## HgZnS2 (space group Pna21), (010) surface, 15.9 Å film
SevenNet-0+D3(BJ) (machine-learned potential) results
surface energy: 0.5 J/m^2

## Sc2PAs (space group P63/mmc), (11-20) surface, 9.4 Å film
AM05 results
remark: doubtful: it includes the strain energy of another functional's geometry
surface energy: 1.5 J/m^2

## LiC2HO2 (space group P-1, no. 2), (010) surface, 4.7-Å-thick slab
DFT (PBEsol) results
surface energy: 0.3 J/m^2

## ZrNi2Sn (space group P63/mmc), (10-10) surface, 11.0 Å film
WC results
remark: doubtful: it includes the strain energy of another functional's geometry
surface energy: 2.5 J/m^2

## GaAl2As3 (space group P3m1), (11-20) surface, 8.0 Å film
r2SCAN meta-GGA results
surface energy: 0.8 J/m^2

## Sc4IrCu2In (space group R-3m, no. 166), (11-20) surface, 4.6-Å-thick slab
HSE06 hybrid DFT results
remark: doubtful: it includes the strain energy of another functional's geometry
surface energy: 1.2 J/m^2

## ordered Ge2.5Si1.5C (space group Imm2, no. 44), (100) surface, 7.2-Å-thick slab
rev-vdW-DF2 results
remark: doubtful: it includes the strain energy of another functional's geometry
surface energy: 1.0 J/m^2

## L12 CrPt3, (311) surface, 4.7-Å-thick slab
HSE06 hybrid DFT results
remark: doubtful: it includes the strain energy of another functional's geometry
surface energy: 2.1 J/m^2

## CuSn2GaO4 (space group C2/m, no. 12), (100) surface, 5.6-Å-thick slab
DFT-LDA results
remark: doubtful: it includes the strain energy of another functional's geometry
surface energy: 0.7 J/m^2

## MnCo2 (space group Cmcm), (001) surface, 9.7 Å film
vdW-DF2 results
remark: doubtful: it includes the strain energy of another functional's geometry
surface energy: 2.0 J/m^2

## Co2Pd2Ni (space group R3m, no. 160), (11-20) surface, 7.8-Å-thick slab
r2SCAN meta-GGA results
remark: doubtful: it includes the strain energy of another functional's geometry
surface energy: 1.8 J/m^2

## Ga5N2As2Sb (space group R3m, no. 160), (11-20) surface, 7.4-Å-thick slab
WC results
remark: doubtful: it includes the strain energy of another functional's geometry
surface energy: 0.1 J/m^2

## WNi2Cu (space group P4/mmm, no. 123), (110) surface, 7.5-Å-thick slab
MS0 results
remark: doubtful: it includes the strain energy of another functional's geometry
surface energy: 2.7 J/m^2

## Pd3Zn2Al2 (space group R-3m, no. 166), (0001) surface, 20.4-Å-thick slab
optB86b-vdW results
remark: doubtful: it includes the strain energy of another functional's geometry
surface energy: 1.3 J/m^2

## MnCoPt2Ni2 (space group P2/m, no. 10), (110) surface, 13.7-Å-thick slab
HSE06 hybrid DFT results
remark: doubtful: it includes the strain energy of another functional's geometry
surface energy: 1.7 J/m^2

## InAl8 (space group I4/mmm, no. 139), (100) surface, 4.4-Å-thick slab
DFT-LDA results
remark: doubtful: it includes the strain energy of another functional's geometry
surface energy: 1.1 J/m^2

## ceria (CeO2) (space group Fm-3m), (111) surface, 6.2 Å film
HSE06 hybrid DFT results
surface energy: 0.8 J/m^2
experiment: CeO2 (Fm-3m): mean surface energy = 1.16 J/m² (surface enthalpy, anhydrous surface, averaged over facets, calorimetry on nanoparticles)

## Ag4Cu3 (space group C2/m, no. 12), (110) surface, 10.9-Å-thick slab
TM results
remark: doubtful: it includes the strain energy of another functional's geometry
surface energy: 1.6 J/m^2

## NbPt2Pd6 (space group C2/m), (001) surface, 11.8 Å film
HSE12s results
remark: doubtful: it includes the strain energy of another functional's geometry
surface energy: 1.4 J/m^2

## Heusler DyAg2In, (110) surface, 4.9-Å-thick slab
r2SCAN meta-GGA results
surface energy: 0.7 J/m^2

## Rb2PdO2 (space group Cmc2_1, no. 36), (010) surface, 22.3-Å-thick slab
DFT (PBEsol) results
surface energy: 0.6 J/m^2

## SrV3O8 (space group C2/m, no. 12), (100) surface, 12.9-Å-thick slab
r²SCAN+rVV10 results
remark: doubtful: it includes the strain energy of another functional's geometry
surface energy: 1.2 J/m^2

## orthorhombic antiperovskite Sr3SiO, (001) surface, 14.1-Å-thick slab
r²SCAN+D4 results
surface energy: 0.7 J/m^2

## Ag4Zn (space group C2/m, no. 12), (110) surface, 10.2-Å-thick slab
BLYP results
remark: doubtful: it includes the strain energy of another functional's geometry
surface energy: 0.4 J/m^2

## Mo8Cr (space group I4/mmm, no. 139), (100) surface, 9.3-Å-thick slab
SevenNet-l3i5 (machine-learned potential) results
surface energy: 3.5 J/m^2

## Fe4CoPd2Ni (space group P4mm, no. 99), (110) surface, 9.4-Å-thick slab
PET-OMat-S (machine-learned potential) results
surface energy: 2.0 J/m^2

## MgZr4Cu (space group P4/mmm), (101) surface, 12.1 Å film
r2SCAN meta-GGA results
surface energy: 1.8 J/m^2

## TiMo3Ga2C2 (space group P3m1, no. 156), (11-20) surface, 4.5-Å-thick slab
DFT (PBEsol) results
surface energy: 2.6 J/m^2

## ZrTiZnGa (space group I-4m2, no. 119), (100) surface, 8.3-Å-thick slab
r2SCAN meta-GGA results
surface energy: 1.7 J/m^2

## Ba2ZnAsSb (space group P2_1/m, no. 11), (010) surface, 11.5-Å-thick slab
r2SCAN meta-GGA results
surface energy: 0.7 J/m^2

## V2O3 (space group C2/m), (100) surface, 9.9 Å film
HISS results
remark: doubtful: it includes the strain energy of another functional's geometry
surface energy: 1.5 J/m^2

## Ni5SnAs2 (space group Immm, no. 71), (001) surface, 16.7-Å-thick slab
PET-OMat-S (machine-learned potential) results
surface energy: 1.1 J/m^2